With r2SCAN ΔSCF on r2SCAN+rVV10 geometries, we obtain for a C atom (in C9H17HfN2O3; bonded to 3 H and N; one of 3 alike) of the adsorbed product of the step O-Hf(C5H5)(NMe2)2* + O3 → O-Hf(C5H5)(NMe2)(NMeCH2-OOOH)* (earlier: HfCp(NMe2)3 binds at O-H and loses NMe2 as HNMe2) on silanol-terminated SiO2 (α-cristobalite, (101) face) with 4.9 single ≡Si–OH sites per nm² (coverage 0.61 × 10¹⁴ cm⁻²) (remark: its lab check passed, but had no case like this; the product may have lower forms) a BE(C 1s) relative to E_vac of the surface prior to adsorption (single-line experimental calibration) of 291.27 eV.

Calculations on a C atom (bonded to 2 H, C and Zn) of intact adsorbed ZnEt2 on bare Mo(110) (coverage 0.89 per nm²) with RPBE ΔSCF on r2SCAN+rVV10 geometries (remark: its lab check passed, but had no case like this; at best metastable, as a reacted form is lower) yield a C 1s BE (vs. EF, one-point calibration to experiment) of 283.22 eV.

Calculations on a C atom (bonded to 3 H and C; one of 2 alike) of intact adsorbed acetone on bare (0001)-oriented ruthenium surface (coverage 0.99 × 10¹⁴ cm⁻²) with RPBE ΔSCF on r2SCAN+rVV10 geometries yield a C 1s BE (vs. EF, one-point calibration to experiment) of 284.42 eV.

Calculations on a C atom (bonded to 3 H and S) of intact adsorbed MeSO3H on Al2O3 (amorphous, 7.2 surface OH per nm²) (coverage 0.90 × 10¹⁴ cm⁻²) with HSE06 ΔSCF on r2SCAN+rVV10 geometries (remark: its lab check passed, but had no case like this; one small patch, and a learned potential made the glass; the surface is metastable, as it has a lower form; at best metastable, as a reacted form is lower) yield a BE(C 1s) relative to E_vac of the surface prior to adsorption (single-line experimental calibration) of 291.25 eV.

With r2SCAN ΔSCF on r2SCAN+rVV10 geometries, we obtain for a C atom (in C3H7Cl2Si; bonded to 2 H and 2 C) of reacted Si(nPr)Cl3 (split into C3H7Cl2Si (on O) and Cl (on Hf)) on amorphous HfO2 with 6.7 OH per nm² (coverage 0.84 per nm²) (remark: its lab check passed, but had no case like this; one small patch, and a learned potential made the glass; other products may be lower) a BE(C 1s) relative to E_vac of the surface prior to adsorption (single-line experimental calibration) of 289.55 eV.